K2CuHCl6 (P21/c) by r²SCAN+rVV10 → quadrupole coupling size (Cu) 61.8 MHz, highest NQR line (Cu) 30.9 MHz, field gradient Vzz (H) 0.43 ×10²¹ V/m², field gradient's asymmetry (H) 0.02, quadrupole coupling size (H) 0.030 MHz, highest NQR line (H) 0.023 MHz